B1 cadmium oxide, -1% biaxial strain in the (001) plane / GGA-PBEsol / near-Fermi-level density of states (DOS, window half-width ≈ 0.2 eV): 0.173 states/eV per atom / Fermi-surface average of vF: 2.350 10⁵ m/s / strain energy per atom: 1.881 meV atom⁻¹ / average in-plane stress (tensile positive): -2.268 GPa